DFT results

r²SCAN+rVV10 run on tetragonal Tl2TeI2Br4 in I4/m finished: mean Bader effective charge Q_B of Tl = 0.70 e, mean Bader effective charge Q_B of Te = 1.25 e, mean Bader effective charge Q_B of I = -0.35 e, mean Bader effective charge Q_B of Br = -0.49 e